First-principles data

| Crystal | Symmetry | System | Theory | Remark | a_iso(²⁷Al) [MHz] | ²⁷Al anisotropic hyperfine constant b (A∥ = a + 2b) [MHz] |
|---|---|---|---|---|---|---|
| wurtzite aluminum nitride | P63mc | nearest-neighbor V(Al)–H(i) pair, charge 0, spin 1, about Cs symmetry, nucleus: Al with 4 N at 1.84 to 1.92 Å, 4.55 Å from the atom with the most spin | HSE06 | the isotropic part lacks core polarization | -4.17 | 0.50 |
| α-alumina | R-3c | nearest-neighbor N(O)–N(O) pair, charge +2, spin 1, about C1 symmetry, nucleus: Al with 5 O at 1.84 to 1.97 Å and 1 N at 2.05 Å, 2.05 Å from the atom with the most spin | PBEsol on HSE06 geometries | the isotropic part lacks core polarization | 24.3 | 3.76 |